First-principles data

Q: What does r²SCAN ΔSCF on r²SCAN+rVV10 geometries give for a surface Al atom (bonded to 5 O, and to O of the adsorbate; 0.9 Å below the adsorbate-free surface's top heavy atom) beside intact adsorbed acetylacetone (enol) on bare a-Al2O3 (0.90 nm⁻² coverage) (remark: one small patch, and a learned potential made the glass; at best metastable, as a reacted form is lower)?
A: The Al 2p3/2 core-level shift with respect to the substrate line is 0.23 eV, the Al 2p3/2 CLS in the initial-state approximation, relative to the substrate peak is 0.12 eV and the final-state relaxation term in BE(Al 2p3/2) − BE(substrate Al 2p3/2) is 0.11 eV.